DFT results

[DFT-r2SCAN] MgZnSe2 (space group Pmn21, No. 31): rigidity modulus = 23 GPa, modulus of elasticity = 60 GPa
[DFT-r2SCAN] Ba2ZnO3 (space group Pnma, No. 62): rigidity modulus = 40 GPa, modulus of elasticity = 103 GPa
[DFT-HSE06] YCrTeO6 (space group P-31c, No. 163): computed lowest direct bandgap = 4.64 eV
[DFT-r2SCAN] germanium difluoride (space group P212121, No. 19): density = 3.75 g/cm3, E_hull (compound itself excluded from the hull) = 12 meV per atom, cohesive energy per atom = 4.05 eV atom⁻¹ [measured: density 3.64 g/cm³ (orthorhombic, 298 K), cohesive energy 4.19 eV per atom (heats of formation)]
[DFT-r2SCAN] BaMnS2 (space group Pnma, No. 62): largest local moment = 4.01 μB, saturation magnetisation μ_0M_s = 0.00 T, lowest energy among non-FM spin configurations, referenced to FM = -152 meV per magnetic atom
[DFT-HSE06] Sr4Ga6O13 (space group Iba2, No. 45): HSE06 minimum same-k energy spacing from the lowest conduction band to the next near the conduction band minimum (up to 5 eV) = 1.82 eV
[DFT-r2SCAN] Ag2TeS (space group Cmc21, No. 36): density = 6.25 g/cm3, E_hull (compound itself excluded from the hull) = 59 meV per atom, cohesive energy per atom = 2.78 eV atom⁻¹, DOS at EF = 0.10 per eV per atom
[DD-RSH-CAM] Ca2Mg(CO3)3 (space group P-3c1, No. 165): computed electronic band gap from the dielectric-dependent range-separated hybrid DD-RSH-CAM = 9.96 eV